Computed values

TASK on r2SCAN geometries run on InSb (F-43m) at a substitutional Si doping level of 2.3×10²⁰ cm⁻³ (Sb-site dopant fraction x = 1.56%), ordered neutral dopants, r2SCAN+rVV10 lattice parameters of the pristine host, spin-orbit coupling neglected (remark: not checked against measurements) finished: theoretical undoped host band gap = 0.403 eV
r²SCAN run on amorphous ternary oxide containing indium and gallium in a mole ratio of 1 to 1, O atom (bonded to 2 In and 1 Ga at 1.84 to 2.29 Å), undefected host, quenched structure no. 5 (remark: such values missed their lab check; a learned potential made the glass) finished: C_Q(¹⁷O) = 4.96 MHz, asymmetry ηQ of the quadrupole coupling tensor = 0.14
r2SCAN on r2SCAN+rVV10 geometries run on 2H-MoS₂ (space group P63/mmc) with As replacing 1.56% of the S atoms (5.8×10²⁰ cm⁻³), ordered uncharged dopants in a bulk layered crystal, r2SCAN+rVV10-optimized lattice of the undoped material, spin-orbit effects ignored (remark: not checked against measurements) finished: rigid-band EV − EF of the undoped host at the same hole density = 0.321 eV, DOS(EF) of the pristine host under equivalent rigid-band hole doping = 2.9e+21 per eV per cm³
HSE06 on r2SCAN geometries run on rhombohedral InGaZnO₄ (R3m) with P substituting for 11.1% of the Ga (1.4×10²¹ dopants per cm³), host crystal with unmixed Ga and Zn layers at its undoped r2SCAN lattice constants, regularly spaced neutral dopants on sites with mirror symmetry only, without spin-orbit effects (remark: not checked against measurements; another form is close in energy, and other methods may prefer it) finished: change in VBM energy due to doping, with the host atom cores as reference = -0.116 eV, remaining spectral weight at the top of the valence band = 91 %, P character at the top of the valence band = 0.1 %, CBM energy of the doped crystal relative to the pristine CBM, after alignment at the host cores = -0.420 eV, band-unfolding weight of the CBM state = 96 %, atom-projected weight of P at the conduction band edge EC = 2.0 %
ωB97M-V//r2SCAN+rVV10 run on CuCl surface with (110) orientation, reaction Cu(py)* + Cl* → Cu vacancy + CuCl(py)(g) (py = pyridine) at a top Cu atom (originally bonded to 3 Cl), 1.60 nm² surface cell (remark: not checked against measurements; the whole slab distorted, so it may not be the real surface) finished: E_des of the etch product = 2.03 eV
r²SCAN run on Si₄O₅N₂/Si(001) interface, Si dangling bond (backed by three Si, a model of the Pb1 centre) with Al in place of the Si near the interface, distance from interface 2 into the Si: 1.1 Å (remark: one site in one model; the same calculation in HSE06 missed its lab check) finished: ε(+2/0) − E_VBM, Si = 0.12 eV
r2SCAN ΔSCF run on TiN(001)/m-ZrO₂(010)/TiN(001) (+5.5 O/nm²), O atom (bonded to 1 Ti at 1.95 Å and 2 Zr at 1.99 to 2.49 Å; 2.8 Å from the defect's centre; 2.0 Å into the monoclinic ZrO2(010) from the electrode's outer plane) at F on N's site (in the electrode's outer plane) in a stack (remark: atoms' shifts narrowly missed their lab check; one small model of the interface; the shift's zero is unsure by a few tenths of an eV) finished: O 1s BE shift (zero at the mean line of defect-free monoclinic ZrO₂(010), 3–5.5 Å from the metal) = -0.87 eV
HSE run on quartz (silicon dioxide) (P3₂21), Fᵢ–Zr_Si pair, charge 0, spin 1/2, about C1 symmetry, nucleus: Si with 4 O at 1.61 to 1.63 Å, 3.53 Å from the atom with the most spin (remark: the isotropic part lacks core polarization) finished: ²⁹Si a_iso = -0.07 MHz, axial spin-dipolar term b of the ²⁹Si A-tensor (A∥ = a_iso + 2b) = -0.36 MHz